With WC, we obtain for MgMn₂NP in Cmcm, #63 a calculated energy band gap of 0.00 eV.

With DFT-r2SCAN, we obtain for Co₂Au₆Ni in Fmmm, #69 a N(E) within ~0.2 eV of E_F of 0.499 states/eV per atom, a spin polarization near E_F of -42.05 % and a largest atomic spin magnetic moment of 2.005 μB.

With DFT-r2SCAN, we obtain for HfCuF₆ in R3̄, #148 a N(E) within ~0.4 eV of E_F of 0.334 states/eV per atom, a spin polarization near E_F of -100 % and a largest atomic spin magnetic moment of 0.815 μB.

With DFT-HSE06, we obtain for Mg₈SeTe₇ in Pmm2, #25 (uniaxially strained by +4.5% along [010]) an effective mass of electrons of 0.20 m_0.

Calculations on SrMnSb₂ in P4/nmm, #129 ((001) in-plane biaxial strain of +1.5%, no out-of-plane cell relaxation) with TPSS yield a net magnetization of 0.00 μ_B/atom.

With DFT-PBEsol, we obtain for wolframite-type ScTaO₄ (uniaxially strained by +1.2% along [010]) a volume of 11.7 Å^3/atom.

Calculations on WS₃ in P1̄, #2 with HSE12s yield a calculated energy band gap of 0.00 eV.

Calculations on CrTi2NbN4 in I-4m2 with TM (remark: doubtful: it includes the strain energy of another functional's geometry) yield an E_form of -1.33 eV/atom.

Calculations on In3Ga4AlAs8 in Pm (+2% biaxial strain in the (010) plane) with CAM-B3LYP yield a calculated direct gap E_g,dir of 2.668 eV.

With WC, we obtain for MnFe8Ni3 in Pmmm (on the lattice of MnFe8Pd3) a calculated energy band gap of 0.00 eV.

With DFT-PBEsol, we obtain for PbReF6 in R-3 an E_form of -2.13 eV/atom.

Calculations on TaVO₄ in Pmn2₁, #31 with DFT-r2SCAN yield a N(E) within ~0.4 eV of E_F of 0.321 states/eV per atom, a spin polarization near E_F of 91.56 % and a largest atomic spin magnetic moment of 1.921 μB.

With HSE06@PBE, we obtain for HfZrO₄ in Pc, #7 a calculated energy band gap of 5.95 eV.

With MACE-MPA-0 (machine-learned potential), we obtain for antiperovskite Ba3SnO in Pm-3m (-3% uniaxial strain along [001]) (remark: without LO-TO splitting) a highest-frequency Γ mode without LO–TO splitting of 178 cm⁻¹.

Calculations on FePdCu₂ in I4̄m2, #119 with DFT-PBEsol yield a theoretical density of 9.755 g/cm3, an average distance from each atom to its closest neighbor of 2.585 angstrom, a lattice parameter along the a axis of 3.655 angstrom, a lattice constant c of 7.373 angstrom and a ⟨d⟩ from the Pd site to its 12 NNs of 2.592 angstrom.

With MACE-MPA-0 (machine-learned potential), we obtain for V₂Co₄PtGeSi₄ in I4mm, #107 an isotropic shear modulus μ (Hill approximation) of 72.09 GPa, a Young's modulus (Voigt–Reuss–Hill average) of 194.7 GPa, a C11 of 302.0 GPa, a C12 of 167.0 GPa, a C13 of 184.4 GPa and a C33 of 272.1 GPa.